Simulation summary

Formula  Case  Method  Remark  ΔEa,app (covered − clean), with gas-phase reference states [eV]
Al(CH3)2Cl* dissociation to Al(CH3)Cl* and CH3* on the Al-terminated θ-CuAl2(001) surface at a precoverage of 6.8 CH3 nm⁻²  simulation cell of 1.46 nm² in the surface plane  RPBE//rev-vdW-DF2  the surface itself rearranges; the layer rearranges into a higher form than its reference, and a lower one may exist; it binds differently on the clean surface  2.84
the reaction RuO3* → RuO2* + O* on Ru(0001) precovered with 3.9 C per nm²  1.02 nm² cell  RPBE//rev-vdW-DF2  the search may have missed a lower arrangement of the layer; the top lies below the separated reactants or products  0.59
reaction MoH2Cp2* → MoHCp2* + H* on Mo(110) precovered with 11.4 H per nm²  simulation cell of 1.75 nm² in the surface plane  RPBE//rev-vdW-DF2  the clean surface's value is doubtful  1.35
reaction Rh(acac)(cod)* → Rh(cyclo[CH2CH2CHCHCH2CHCHCH])(acac)* + H* on Rh(111) precovered with 1.3 acac per nm²  1.57 nm² cell, acac: acetylacetonate, cod: 1,5-cyclooctadiene  RPBE//rev-vdW-DF2  -  1.03
the reaction SiI* + H* → HI* + Si* on Si-terminated tetragonal MoSi2(112) precovered with 7.3 Si per nm²  1.24 nm² cell  rev-vdW-DF2  this method missed its lab check on clean surfaces' barriers; the search may have missed a lower arrangement of the layer; only an estimate, as no saddle converged; the clean surface's value is doubtful  1.42
step CH3OH* + Cl* → CH3O* + HCl* on Ir(111) with a preadsorbed Cl coverage of 7.8 nm⁻²  simulation cell of 1.03 nm² in the surface plane  RPBE//rev-vdW-DF2  the barrier may be too high, as the path starts above the reactants' lowest state; the layer rearranges into a higher form than its reference, and a lower one may exist; the search may have missed a lower arrangement of the layer; it binds differently on the clean surface  1.19